Q: What does MS-PBEl give for Sr2Pd2Si3Ge3 (C2) (remark: doubtful: it includes the strain energy of another functional's geometry)?
A: The ΔEf is -0.53 eV/atom.